First-principles data

- Sc$_{2}$Au$_{17}$ (R$\bar{3}$m): r2SCAN volume 19 Å3/atom
- VCoPt$_{3}$ (C2/c): r2SCAN volume 14 Å3/atom
- Hf2Cu2Ga3 (C2/m): r2SCAN volume 16 Å3/atom
- Ag$_{3}$InTiTe$_{4}$ (P$\bar{4}$3m): r2SCAN+rVV10 volume 32 Å3/atom